DFT results

PBE with spin-orbit coupling, by independent particles and with the shift to HSE06's gap gives Sc3RhO6 (R-3) (gap: HSE06, wavelength: 589, thickness: 500) an electronic permittivity by independent particles with spin-orbit coupling of 4.77.